{"formula": "CdEu4STe4", "sg": "R3m", "xc": "PET-OMat-S (machine-learned potential)", "wavenumber of the lowest-lying optical phonon at the Brillouin zone centre (negative if imaginary) [cm^-1]": 30.80}
{"formula": "GaIrHfMg", "sg": "F-43m", "xc": "SevenNet-0 (machine-learned potential)", "wavenumber of the lowest-lying optical phonon at the Brillouin zone centre (negative if imaginary) [cm^-1]": 47.36}